Calculated properties

DFT-PBE gives trigonal AgCuIn (P3m1) (at the lattice parameters of NiCuIn) a mean distance to the nearest neighbour of 2.579 Å and a mean distance from the Ag site to its 11 nearest neighbours of 2.777 Å.
HSEsol gives monoclinic Y2HfTiO7 (Cm) a calculated band gap of 4.34 eV.
DFT-r2SCAN predicts that monoclinic AgV2F7 (C2/c) has a magnetic moment of 0.40 μB per atom.
r2SCAN+rVV10 predicts that orthorhombic PtIrGeSi (Pmn21) ([010] axis strained uniaxially by -1%) has a calculated band gap of 0.00 eV.
DFT (LDA) gives tetragonal Cr3PbP (P-421m) (remark: doubtful) a magnetic moment of 0.20 μB per atom.
rSCAN gives Hf2MoN3 (P-3m1) a calculated band gap of 0.00 eV.
DFT-r2SCAN gives monoclinic HgZn3S4 (Pm) (ε_biax = +1% in the (010) plane) an energy relative to the unstrained cell of 1.653 meV/atom and a mean in-plane stress, positive in tension of 1.255 GPa.
rev-vdW-DF2 gives monoclinic Ge4SSe2Te (Pm) (ε_biax = +2% in the (001) plane) a hole mass (harmonic mean over directions) of 0.864 m_e, an energy relative to the unstrained cell of 4.757 meV/atom and a mean in-plane stress, positive in tension of 1.541 GPa.
DFT-PBE predicts that B2 ScAl (ε_biax = -2.4% in the (001) plane) has a volume of 19.1 Å³ per atom.
PET-OMat-S (machine-learned potential) predicts that trigonal Co9Cu5 (P3m1) (ε_biax = -0.8% in the (0001) plane) has a volume of 11.1 Å³ per atom.
DFT-r2SCAN predicts that hexagonal Zr4AlN3 (P63/mmc) has a density of states within about 0.4 eV of the Fermi level of 0.252 states/eV per atom.
DFT-PBEsol predicts that orthorhombic TaOSe (Pmn21) has a volume of 16.6 Å³ per atom.
DFT-HSE06 predicts that Bi2Os2O7 (Fd-3m) (+1.5% biaxial strain in the (001) plane, other dimensions held) has a calculated band gap of 0.00 eV.
DFT-PBE predicts that Cu3Au-type ScPt3 (remark: without LO-TO splitting) has a highest zone-center phonon of 219 cm⁻¹.
DFT-PBEsol predicts that Al2BN3 (P63mc) has a hole mass (harmonic mean over directions) of 0.788 m_e.
DFT-r2SCAN predicts that Ti2Fe4SnC (P4/mmm) has a volume of 11.6 Å³ per atom.
DFT-PBEsol predicts that rhombohedral ScInN2 (R-3m) (P = 12 GPa) has a lattice constant a of 3.195 Å, a lattice constant c of 15.25 Å, a density of 6.941 g/cm³ and a mean distance to the nearest neighbour of 2.221 Å.
GFN1-xTB (tight binding) predicts that monoclinic PdCo3Si4 (Pm) has a volume of 13.2 Å³ per atom.
optB88-vdW gives trigonal Ga2NP (P3m1) a volume of 16.3 Å³ per atom.
DFT-PBEsol predicts that B3AlN2P2 (P3m1) has a bulk modulus of 193 GPa.
DFT-PBE gives tetragonal LaLuAl2O6 (P4/mmm) (P = 4.5 GPa) a lattice constant a of 3.715 Å, a lattice constant c of 7.422 Å, a density of 7.521 g/cm³, a mean distance to the nearest neighbour of 1.996 Å, a shortest distance from Lu to its first shell of neighbours of 2.575 Å and a longest distance from Lu to its first shell of neighbours of 2.627 Å.
DFT-PBE gives rhombohedral Co3PtSi4 (R3) (remark: doubtful: it includes the strain energy of another functional's geometry) a formation energy of -0.44 eV per atom.
DFT (LDA) gives hexagonal K3As (P63/mmc) a density of 2.341 g/cm³, a mean distance to the nearest neighbour of 3.272 Å, a lattice constant a of 5.626 Å, a lattice constant c of 9.952 Å and a mean distance from the As site to its 5 nearest neighbours of 3.267 Å. When it is measured, the density is 2.14 g/cm³ and a = 5.782, c = 10.222 Å (Na3As type).
DFT-r2SCAN predicts that α-cristobalite-type CO2 (P = 9 GPa) has a density of 3.438 g/cm³, a mean distance to the nearest neighbour of 1.363 Å and a shortest distance from C to another atom of 1.363 Å. Measurements on CO2 (solid, Pa-3) at ambient pressure find a density of 1.56 g/cm³ (solid).